Computed values

[HSE06 (VASP, on a learned potential's structure)] single B hop via Si⁰-Si²⁺-O (q = +1, Si(001)/SiO2 interface, model A, entry no. 24, r(Si-Si) = 2.32 Å, θ(Si-O-Si) = 139°): reaction energy ΔE for the diffusion step = -0.700 eV
[r²SCAN (VASP, relaxed, arrangements: 3)] phosphorus migrating across linkage 29 (Si²⁺-O-Si⁴⁺, bond angle of 160 degrees) at the interface between Si(001) and SiO2 (model B, system charge +1): reaction energy ΔE for the diffusion step = 0.190 eV